Calculated properties

## silicon-I, substitutional antimony dopant neighboring a substitutional zinc dopant, charge 0, spin 1/2, about Cs symmetry, nucleus: Si with 4 Si at 2.36 to 2.37 Å, 3.81 Å from the atom with the most spin, mean of 2 alike
hybrid DFT (HSE06) results
remark: probably depends on the cell's size; the isotropic part lacks core polarization
²⁹Si isotropic hyperfine coupling constant: -10.8 MHz
anisotropic ²⁹Si hyperfine constant b (A∥ = a + 2b): -4.41 MHz

## β-Si3N4 (space group P63/m), Y on Si's site, charge +1, spin 1, about Cs symmetry, nucleus: Si with 4 N at 1.70 to 1.78 Å, 1.78 Å from the atom with the most spin
PBEsol on HSE06 geometries results
remark: the isotropic part lacks core polarization
²⁹Si isotropic hyperfine coupling constant: 16.4 MHz
anisotropic ²⁹Si hyperfine constant b (A∥ = a + 2b): -0.73 MHz

## α-quartz silicon dioxide (space group P3_221, trigonal), interstitial carbon atom, charge +1, spin 1/2, about C1 symmetry, nucleus: Si with 3 O at 1.58 to 1.59 Å and 1 C at 2.00 Å, 2.64 Å from the atom with the most spin
r²SCAN on HSE06 geometries results
remark: a lower, rearranged state exists; the isotropic part lacks core polarization
²⁹Si isotropic hyperfine coupling constant: -167 MHz
anisotropic ²⁹Si hyperfine constant b (A∥ = a + 2b): -14.9 MHz

## 4H-silicon carbide (space group P6_3mc, hexagonal), aluminum dopant on a silicon site neighboring an interstitial oxygen atom, 4H polytype, charge 0, spin 1/2, on the quasi-cubic site of Si, about Cs symmetry, nucleus: Si with 1 O at 1.67 Å and 3 C at 1.83 to 1.85 Å, 2.63 Å from the atom with the most spin
DD-PBE0 on HSE06 geometries results
remark: the isotropic part lacks core polarization
²⁹Si isotropic hyperfine coupling constant: -47.2 MHz
anisotropic ²⁹Si hyperfine constant b (A∥ = a + 2b): -3.76 MHz